DFT results

formula & system & theory & remark & result \\
\hline
a-InGaZnO4 obtained at a quenching rate of 270 K ps⁻¹ & O atom (bonded to 2 In, 1 Ga and 1 Zn at 1.85 to 2.40 Å), quenched, defect-free, sample ID 8 & DFT-r2SCAN & such values missed their lab check; a learned potential made the glass; the sign means little, as η is near 1 & ¹⁷O quadrupolar coupling constant C_Q -3.60 MHz; electric field gradient asymmetry parameter 0.93 \\
gallium zinc oxide (amorphous, 1 Ga per 2 Zn) & O atom (bonded to 2 Ga and 1 Zn; 2.34 Å from the defect) at an O vacancy (charge +2; the missing O was bonded to 4 Zn; nearest metals Zn at 2.1 Å, Zn at 2.4 Å, Zn at 2.5 Å, Zn at 2.9 Å and Ga at 3.0 Å) & DFT-r2SCAN & such values missed their lab check; a learned potential made the glass; includes a lasting rearrangement of the glass & ¹⁷O quadrupolar coupling constant C_Q 3.06 MHz; electric field gradient asymmetry parameter 0.59 \\
gallium zinc oxide (amorphous, 1 Ga per 1 Zn) & O atom (bonded to 1 Ga and 3 Zn; 3.84 Å from the defect) at an O vacancy (charge 0; the missing O was bonded to 1 Ga and 3 Zn; nearest metals Ga at 1.6 Å, Zn at 1.8 Å, Zn at 2.5 Å, Zn at 2.7 Å and Ga at 3.6 Å) & LAK on r2SCAN geometries & such values missed their lab check; a learned potential made the glass & ¹⁷O quadrupolar coupling constant C_Q 3.96 MHz \\
indium gallium oxide (amorphous, 1 In per 1 Ga) & O atom (bonded to 2 In and 2 Ga; to 2 In and 1 Ga without the defect; 2.65 Å from the defect) at interstitial H (charge -1; as H on metal; nearest metals In at 1.9 Å, In at 2.3 Å, In at 2.7 Å, In at 3.2 Å and Ga at 3.4 Å) & DFT-r2SCAN & such values missed their lab check; a learned potential made the glass; usually not the lowest form at this charge & ¹⁷O quadrupolar coupling constant C_Q -1.99 MHz; electric field gradient asymmetry parameter 0.62 \\
amorphous In-Ga oxide (In:Ga = 3:1) & O atom (bonded to 2 In and 1 Ga; 2.72 Å from the defect) at interstitial H (charge +1; as a hydroxyl; nearest metals In at 2.8 Å, Ga at 2.9 Å, In at 2.9 Å, In at 3.1 Å and In at 3.1 Å) & HSE06 on r2SCAN geometries & such values missed their lab check; a learned potential made the glass; includes a lasting rearrangement of the glass & ¹⁷O quadrupolar coupling constant C_Q 5.03 MHz \\
amorphous 3:1:2 indium-gallium-zinc oxide & O atom (bonded to 1 In, 2 Ga and 1 Zn; 2.67 Å from the defect) at an O vacancy holding two H (charge 0; as two H on metals; the missing O was bonded to 2 In and 1 Ga; nearest metals In at 1.8 Å, Ga at 2.1 Å, In at 2.4 Å, Ga at 3.1 Å and Zn at 3.4 Å) & HSE06 on r2SCAN geometries & such values missed their lab check; a learned potential made the glass; includes a lasting rearrangement of the glass; the sign means little, as η is near 1 & ¹⁷O quadrupolar coupling constant C_Q -2.50 MHz \\
amorphous 5:1:3 indium-gallium-zinc oxide & O atom (bonded to 2 In, 1 Ga and 1 Zn at 1.98 to 2.29 Å), quenched, defect-free, sample ID 3 & r2SCAN with semicore states & such values missed their lab check; a learned potential made the glass & ¹⁷O quadrupolar coupling constant C_Q 2.59 MHz \\
amorphous 1:4:1 indium-gallium-zinc oxide & O atom (bonded to 1 In and 2 Ga; 2.99 Å from the defect) at an O vacancy holding one H (charge +1; as H on metal; the missing O was bonded to 1 In and 2 Ga; nearest metals Ga at 1.9 Å, In at 2.5 Å, Ga at 2.9 Å, Ga at 2.9 Å and Ga at 3.3 Å) & DFT-r2SCAN & such values missed their lab check; a learned potential made the glass & ¹⁷O quadrupolar coupling constant C_Q 5.94 MHz; electric field gradient asymmetry parameter 0.23 \\
indium gallium oxide (amorphous, 1 In per 2 Ga) & O atom (bonded to 1 In and 2 Ga at 1.81 to 2.07 Å), quenched, defect-free, sample ID 2 & LAK on r2SCAN geometries & such values missed their lab check; a learned potential made the glass; the sign means little, as η is near 1 & ¹⁷O quadrupolar coupling constant C_Q -4.69 MHz \\
amorphous In-Ga-Zn oxide (In:Ga:Zn = 5:1:6) & O atom (bonded to 4 In; 3.06 Å from the defect) at an O vacancy holding two H (charge +2; as one H on metal and a hydroxyl; the missing O was bonded to 3 In; nearest metals In at 2.0 Å, In at 2.3 Å, In at 2.6 Å, In at 2.9 Å and In at 3.3 Å) & LAK on r2SCAN geometries & such values missed their lab check; a learned potential made the glass & ¹⁷O quadrupolar coupling constant C_Q -1.42 MHz \\
amorphous 1:1:2 indium-gallium-zinc oxide & O atom (of a hydroxyl; neighbours Zn at 2.14 Å (which has 5 O), In at 2.18 Å (6 O), In at 2.37 Å (6 O); H at 0.967 Å; 0.97 Å from the defect) at interstitial H (charge +1; as a hydroxyl; nearest metals Zn at 2.5 Å, Zn at 2.6 Å, In at 2.7 Å, In at 2.8 Å and Ga at 2.9 Å) & HSE06 on r2SCAN geometries & such values missed their lab check; a learned potential made the glass; includes a lasting rearrangement of the glass & ¹⁷O quadrupolar coupling constant C_Q -6.74 MHz; electric field gradient asymmetry parameter 0.45 \\
amorphous 4:1:1 indium-gallium-zinc oxide & O atom (bonded to 4 In; 3.21 Å from the defect) at interstitial H (charge +1; as a hydroxyl; nearest metals In at 2.6 Å, In at 2.6 Å, In at 2.7 Å, In at 3.2 Å and In at 3.5 Å) & DFT-r2SCAN & such values missed their lab check; a learned potential made the glass; the structure isn't a minimum in HSE06 & ¹⁷O quadrupolar coupling constant C_Q -1.83 MHz; electric field gradient asymmetry parameter 0.81 \\
indium gallium oxide (amorphous, 2 In per 1 Ga) & O atom (bonded to 3 In; to 2 In and 1 Ga without the defect; 2.82 Å from the defect) at interstitial H (charge -1; as a hydroxyl; nearest metals Ga at 2.4 Å, In at 2.7 Å, In at 2.8 Å, In at 2.8 Å and In at 3.2 Å) & LAK on r2SCAN geometries & such values missed their lab check; a learned potential made the glass; it may ionize in a larger cell; metals trap two of the electrons, and in HSE06 such forms are almost never as stable as charge +1 & ¹⁷O quadrupolar coupling constant C_Q 5.65 MHz \\
gallium zinc oxide (amorphous, 1 Ga per 5 Zn) & O atom (bonded to 1 Ga and 2 Zn; 3.85 Å from the defect) at an O vacancy holding one H (charge -1; as H on metal; the missing O was bonded to 4 Zn; nearest metals Zn at 1.7 Å, Zn at 2.1 Å, Zn at 2.2 Å, Zn at 2.7 Å and Ga at 3.1 Å) & HSE06 on r2SCAN geometries & such values missed their lab check; a learned potential made the glass; it may ionize in a larger cell; metals trap two of the electrons, and in HSE06 such forms are almost never as stable as charge +1 & ¹⁷O quadrupolar coupling constant C_Q 4.55 MHz \\
gallium zinc oxide (amorphous, 5 Ga per 1 Zn) & O atom (bonded to 3 Ga at 1.84 to 1.96 Å) (the lower in coupling of 2 such), quenched, defect-free, sample ID 2 & r2SCAN with semicore states & such values missed their lab check; a learned potential made the glass & ¹⁷O quadrupolar coupling constant C_Q 4.69 MHz \\
amorphous In-Ga-Zn oxide (In:Ga:Zn = 2:2:1) & O atom (bonded to 1 In, 2 Ga and 1 Zn; to 1 In and 3 Ga without the defect; 2.85 Å from the defect) at interstitial H (charge +1; as a hydroxyl; nearest metals Zn at 2.5 Å, Zn at 2.6 Å, Ga at 2.7 Å, In at 2.7 Å and In at 2.9 Å) & DFT-r2SCAN & such values missed their lab check; a learned potential made the glass & ¹⁷O quadrupolar coupling constant C_Q 2.71 MHz; electric field gradient asymmetry parameter 0.65 \\